DFT results

compound & symmetry & functional & remark & result \\
\hline
Pt$_2$Co$_3$NiCu$_2$Ru$_8$ & I4mm, No. 107 & DFT-PBEsol & - & ρ$_{calc}$ 12.85 g/cm^3; mean distance to the closest neighbouring atom 2.561 Å; unit-cell parameter a 3.703 Å; lattice constant c 29.42 Å; average distance d$_{avg}$ from Ni to the 12 nearest atoms 2.571 Å; average distance d$_{avg}$ from Co to the 12 nearest atoms 2.566 Å \\
Cr$_4$BC & Fdd2, No. 43 & DFT-r2SCAN & - & ρ$_{calc}$ 7.116 g/cm^3; mean distance to the closest neighbouring atom 2.130 Å; unit-cell parameter a 4.140 Å; b 7.287 Å; lattice constant c 14.28 Å; average distance d$_{avg}$ from B to the 10 nearest atoms 2.150 Å \\
Ag-Ir-Au compound AgIrAu$_{10}$ & P$\bar{1}$, No. 2 & DFT-PBEsol & - & ρ$_{calc}$ 18.80 g/cm^3; mean distance to the closest neighbouring atom 2.814 Å; unit-cell parameter a 5.789 Å; b 6.332 Å; lattice constant c 6.432 Å; average distance d$_{avg}$ from Ir to the 12 nearest atoms 2.844 Å \\
Cr-Co-Ni compound Cr$_2$Co$_5$Ni & I4/mmm, No. 139 & DFT-PBEsol & doubtful & ρ$_{calc}$ 9.156 g/cm^3; mean distance to the closest neighbouring atom 2.444 Å; unit-cell parameter a 4.909 Å; lattice constant c 6.885 Å; average distance d$_{avg}$ from Ni to the 12 nearest atoms 2.448 Å; average distance d$_{avg}$ from Co to the 12 nearest atoms 2.448 Å \\
Pu$_2$SeS & P4/mmm, No. 123 & DFT-PBEsol & - & ρ$_{calc}$ 11.04 g/cm^3; mean distance to the closest neighbouring atom 2.825 Å; average distance d$_{avg}$ from Se to the 6 nearest atoms 2.825 Å; average distance d$_{avg}$ from S to the 6 nearest atoms 2.825 Å \\
Cu-Pt-Ag compound Cu$_4$PtAg$_4$ & I4/mmm, No. 139 & DFT-r2SCAN & - & ρ$_{calc}$ 11.14 g/cm^3; mean distance to the closest neighbouring atom 2.682 Å; unit-cell parameter a 8.390 Å; lattice constant c 3.731 Å; average distance d$_{avg}$ from Pt to the 12 nearest atoms 2.697 Å; average distance d$_{avg}$ from Cu to the 12 nearest atoms 2.733 Å \\
La-Y-Bi compound La$_3$YBi$_4$ & Cmmm, No. 65 & DFT-r2SCAN & - & ρ$_{calc}$ 7.832 g/cm^3; mean distance to the closest neighbouring atom 3.261 Å; unit-cell parameter a 9.299 Å; b 13.15 Å; lattice constant c 4.652 Å; average distance d$_{avg}$ from Bi to the 6 nearest atoms 3.289 Å \\
MgZn$_3$Ge$_2$Si$_2$O$_{12}$ & P1, No. 1 & DFT-r2SCAN & - & ρ$_{calc}$ 4.548 g/cm^3; mean distance to the closest neighbouring atom 1.744 Å; unit-cell parameter a 5.266 Å; b 6.694 Å; lattice constant c 6.721 Å; average distance d$_{avg}$ from Mg to the 6 nearest atoms 2.103 Å \\
Sc$_8$AsP$_3$Se$_4$ & R$\bar{3}$m, No. 166 & DFT-r2SCAN & - & ρ$_{calc}$ 4.412 g/cm^3; mean distance to the closest neighbouring atom 2.662 Å; unit-cell parameter a 7.617 Å; lattice constant c 18.95 Å; average distance d$_{avg}$ from As to the 6 nearest atoms 2.663 Å; average distance d$_{avg}$ from P to the 6 nearest atoms 2.617 Å \\
gallium indium selenide GaInSe$_3$ & Cmc2$_1$, No. 36 & HSE06+D3 & - & ρ$_{calc}$ 5.403 g/cm^3; mean distance to the closest neighbouring atom 2.458 Å; unit-cell parameter a 3.929 Å; b 20.46 Å; lattice constant c 6.444 Å; average distance d$_{avg}$ from In to the 6 nearest atoms 2.749 Å \\
Ba$_2$Au$_4$SiGeS$_4$Se$_4$ & P2, No. 3 & DFT-r2SCAN & - & ρ$_{calc}$ 6.278 g/cm^3; mean distance to the closest neighbouring atom 2.402 Å; unit-cell parameter a 7.993 Å; b 6.478 Å; lattice constant c 8.212 Å; conventional unit cell angle β 90.11 deg \\
Hg$_2$Mg$_3$STe$_2$Se$_2$ & Pm, No. 6 & DFT-r2SCAN & - & ρ$_{calc}$ 5.181 g/cm^3; mean distance to the closest neighbouring atom 2.615 Å; unit-cell parameter a 7.570 Å; b 4.387 Å; lattice constant c 17.91 Å; conventional unit cell angle β 97.82 deg \\
Sn3Ge3SeS3Te2 & Cm & DFT-PBEsol & - & ρ$_{calc}$ 5.721 g/cm^3; mean distance to the closest neighbouring atom 2.677 Å; unit-cell parameter a 17.84 Å; b 4.063 Å; lattice constant c 8.214 Å; conventional unit cell angle β 101.7 deg \\
Sc$_8$As$_2$Se$_5$S & Immm, No. 71 & DFT-r2SCAN & - & ρ$_{calc}$ 4.809 g/cm^3; mean distance to the closest neighbouring atom 2.693 Å; unit-cell parameter a 7.701 Å; b 7.707 Å; lattice constant c 10.90 Å; average distance d$_{avg}$ from Se to the 6 nearest atoms 2.740 Å \\
Cd5HgS2Se4 & P1 & DFT-r2SCAN & - & ρ$_{calc}$ 5.682 g/cm^3; mean distance to the closest neighbouring atom 2.587 Å; unit-cell parameter a 7.421 Å; b 7.423 Å; lattice constant c 7.424 Å; average distance d$_{avg}$ from Cd to the 4 nearest atoms 2.624 Å \\
In$_3$Ga$_3$P$_4$Sb$_2$ & Cm, No. 8 & DFT-r2SCAN & - & ρ$_{calc}$ 4.978 g/cm^3; mean distance to the closest neighbouring atom 2.463 Å; unit-cell parameter a 15.54 Å; b 4.149 Å; lattice constant c 9.923 Å; conventional unit cell angle β 106.1 deg \\
Ba$_3$SrIr$_8$Cu$_2$Sb$_6$ & Fmm2, No. 42 & DFT-r2SCAN & - & ρ$_{calc}$ 11.08 g/cm^3; mean distance to the closest neighbouring atom 2.776 Å; unit-cell parameter a 8.849 Å; b 8.897 Å; lattice constant c 22.05 Å; average distance d$_{avg}$ from Sr to the 16 nearest atoms 3.448 Å \\
Lu3ScHfN4 & Cm & DFT-r2SCAN & - & ρ$_{calc}$ 10.53 g/cm^3; mean distance to the closest neighbouring atom 2.227 Å; unit-cell parameter a 10.37 Å; b 4.702 Å; lattice constant c 7.321 Å; conventional unit cell angle β 134.7 deg \\
yttrium iridium telluride Y$_7$Ir$_2$Te$_2$ & Imm2, No. 44 & DFT-r2SCAN & - & ρ$_{calc}$ 7.045 g/cm^3; mean distance to the closest neighbouring atom 2.947 Å; unit-cell parameter a 3.967 Å; b 15.74 Å; lattice constant c 9.527 Å; average distance d$_{avg}$ from Ir to the 7 nearest atoms 2.905 Å \\
cadmium zirconium titanium oxide Cd$_4$ZrTiO$_8$ & P222$_1$, No. 17 & DFT-r2SCAN & - & ρ$_{calc}$ 6.178 g/cm^3; mean distance to the closest neighbouring atom 2.073 Å; unit-cell parameter a 6.549 Å; b 6.557 Å; lattice constant c 8.972 Å; average distance d$_{avg}$ from Ti to the 6 nearest atoms 1.993 Å \\
TaMn2Fe2Cd & C2 & DFT-PBEsol & - & ρ$_{calc}$ 11.12 g/cm^3; mean distance to the closest neighbouring atom 2.499 Å; average distance d$_{avg}$ from Fe to the 6 nearest atoms 2.393 Å; average distance d$_{avg}$ from Mn to the 6 nearest atoms 2.381 Å \\
Pt-In-Ga compound Pt$_{10}$In$_5$Ga & P2/m, No. 10 & DFT-r2SCAN & - & ρ$_{calc}$ 16.24 g/cm^3; mean distance to the closest neighbouring atom 2.714 Å; unit-cell parameter a 5.690 Å; b 4.126 Å; lattice constant c 11.30 Å; conventional unit cell angle β 91.51 deg \\
Sn$_4$Si$_9$C & Cm, No. 8 & DFT-r2SCAN & - & ρ$_{calc}$ 4.035 g/cm^3; mean distance to the closest neighbouring atom 2.304 Å; unit-cell parameter a 17.01 Å; b 3.916 Å; lattice constant c 9.813 Å; conventional unit cell angle β 111.4 deg \\
Mg$_4$Ga$_2$BiSbN$_8$ & Pm, No. 6 & DFT-r2SCAN & - & ρ$_{calc}$ 5.325 g/cm^3; mean distance to the closest neighbouring atom 1.991 Å; unit-cell parameter a 5.404 Å; b 6.662 Å; lattice constant c 5.885 Å; conventional unit cell angle β 90.05 deg \\
calcium magnesium molybdenum oxide CaMgMo$_2$O$_8$ & P422, No. 89 & DFT-HSE06 & - & ρ$_{calc}$ 4.487 g/cm^3; mean distance to the closest neighbouring atom 1.874 Å; unit-cell parameter a 5.411 Å; lattice constant c 4.856 Å; average distance d$_{avg}$ from Ca to the 8 nearest atoms 2.409 Å; average distance d$_{avg}$ from Mg to the 8 nearest atoms 2.331 Å \\
Co3RuCu2Al6 & I4mm & DFT-r2SCAN & - & ρ$_{calc}$ 6.448 g/cm^3; mean distance to the closest neighbouring atom 2.486 Å; unit-cell parameter a 4.065 Å; lattice constant c 17.67 Å; average distance d$_{avg}$ from Ru to the 14 nearest atoms 2.668 Å; average distance d$_{avg}$ from Co to the 14 nearest atoms 2.657 Å \\
Ca4FeMnNiC5 & Cm & DFT-PBEsol & - & ρ$_{calc}$ 3.496 g/cm^3; mean distance to the closest neighbouring atom 1.893 Å; unit-cell parameter a 11.12 Å; b 3.633 Å; lattice constant c 9.926 Å; conventional unit cell angle β 112.5 deg \\
Ca$_2$Fe$_2$P$_2$CN & Imma, No. 74 & DFT-r2SCAN & - & ρ$_{calc}$ 4.144 g/cm^3; mean distance to the closest neighbouring atom 2.013 Å; unit-cell parameter a 5.111 Å; b 5.112 Å; lattice constant c 17.17 Å; average distance between each N atom and its closest neighbour 1.630 Å \\
Ba$_4$La$_4$SbAs$_3$ & Amm2, No. 38 & DFT-r2SCAN & - & ρ$_{calc}$ 5.751 g/cm^3; mean distance to the closest neighbouring atom 3.320 Å; unit-cell parameter a 6.862 Å; b 6.870 Å; lattice constant c 17.78 Å; average distance d$_{avg}$ from Sb to the 9 nearest atoms 3.488 Å \\
zirconium zinc bismuth antimonide Zr$_6$ZnBiSb & P$\bar{6}$, No. 174 & DFT-r2SCAN & - & ρ$_{calc}$ 7.787 g/cm^3; mean distance to the closest neighbouring atom 2.871 Å; unit-cell parameter a 7.744 Å; lattice constant c 3.874 Å; average distance d$_{avg}$ from Sb to the 9 nearest atoms 3.012 Å; average distance d$_{avg}$ from Bi to the 9 nearest atoms 3.064 Å \\
ZrTi3PdAu & I4/mmm & DFT-r2SCAN & - & ρ$_{calc}$ 8.488 g/cm^3; mean distance to the closest neighbouring atom 2.821 Å; unit-cell parameter a 4.446 Å; lattice constant c 21.31 Å; average distance d$_{avg}$ from Zr to the 13 nearest atoms 2.994 Å; average distance d$_{avg}$ from Ti to the 13 nearest atoms 2.993 Å \\
Ga$_6$Al$_4$P$_8$SbAs & Pm, No. 6 & DFT-PBEsol & - & ρ$_{calc}$ 3.792 g/cm^3; mean distance to the closest neighbouring atom 2.374 Å; unit-cell parameter a 6.777 Å; b 3.927 Å; lattice constant c 16.13 Å; conventional unit cell angle β 97.95 deg \\